| formula | case | method | remark | P_ionic from formal oxidation states [μC cm⁻²] |
|---|---|---|---|---|
| anatase-phase TiO2 in which tin replaces 1 of the titanium atoms in 8 formula units | (001) film at +2% biaxial strain, space group P-42m, the ideal anatase cell's axes a ≤ b | DFT (LDA) | not checked against measurements; functionals disagree on whether it's polar; includes local shifts around the defects | 0.0 |
| rutile TiO2 with 1 Gd for Ti and 1 Ta for Ti in 8 formula units | lowest arrangement found, stress-free, space group Cm, the ideal rutile cell's axes a ≤ b | DFT (PBEsol) | not checked against measurements; the cell is polar, so this may be a frozen ferroelectric's response; its symmetry isn't settled; undoped rutile TiO2 comes out much too soft; includes local shifts around the defects | 7.8 |